Simulation summary

4H-SiC, beryllium substituting for carbon, 4H, Be_C(k), q = +4, Be atom relaxed off-site, akin to an Be_i–vacancy complex by HSE06 (remark: from a small supercell, whose images affect the defect strongly) → distance from Be to Si (the 6th nearest Si among the neighbors of Be and of its starting site) 2.41 Å, stretching force constant between Be and Si (the 6th nearest Si among the neighbors of Be and of its starting site) 2.8 eV/Å², distance from Be to Si (the 7th nearest Si among the neighbors of Be and of its starting site) 4.01 Å, stretching force constant between Be and Si (the 7th nearest Si among the neighbors of Be and of its starting site) 1.2 eV/Å²